Simulation summary

GeBi2Sb2Se7 [P3m1], +1% biaxial strain in the (0001) plane, other dimensions held / DFT-LDA / E$_{strain}$ 2.037 meV/atom / direction-averaged in-plane stress σ$_{ip}$ (positive for tension) 1.264 GPa
YAl2N3 [Cmc21], -1% uniaxial strain along [010] / GGA-PBEsol / computed energy gap 2.2 eV